With r²SCAN, we obtain for trigonal K₃LaSb₂O₆ (space group No. 164) a nearest neighbours (Sb–O) of 1.93 Å, a nearest neighbours (La–O) of 2.39 Å and a nearest neighbours (K–O) of 2.87 Å.
With r2SCAN+rVV10, we obtain for orthorhombic Ba₅S₄Br (space group No. 71) a nearest neighbours (Ba–S) of 3.07 Å and a nearest neighbours (Ba–Br) of 3.20 Å.
Calculations on monoclinic Ga₄SnSe₇ (space group No. 7) with r2SCAN+rVV10 yield a nearest neighbours (Ga–Se) of 2.35 Å and a nearest neighbours (Sn–Se) of 2.78 Å.
Calculations on Rb2Cr2US6 (space group C2/m) with r2SCAN+rVV10 yield a nearest neighbours (Cr–S) of 2.45 Å, a nearest neighbours (U–S) of 2.68 Å and a nearest neighbours (Rb–S) of 3.23 Å.
With r²SCAN, we obtain for tetragonal CaCu₂Al₂ (space group No. 139) a nearest neighbours (Cu–Al) of 2.43 Å and a nearest neighbours (Ca–Cu) of 3.26 Å.
Calculations on monoclinic Hf₅TiN₆ (space group No. 12) with r²SCAN yield a nearest neighbours (Hf–N) of 2.23 Å and a nearest neighbours (Ti–N) of 2.23 Å.
Calculations on monoclinic HfTi₂Ni₃PdAs₄ (space group No. 6) with r²SCAN yield a nearest neighbours (Ni–As) of 2.31 Å, a nearest neighbours (Pd–As) of 2.46 Å, a nearest neighbours (Hf–As) of 2.58 Å and a nearest neighbours (Ti–As) of 2.60 Å.
With r²SCAN, we obtain for tetragonal Er₂Ti₂O₅S₂ (space group No. 139) a nearest neighbours (Ti–O) of 1.80 Å, a nearest neighbours (Er–O) of 2.41 Å and a nearest neighbours (Er–S) of 2.79 Å.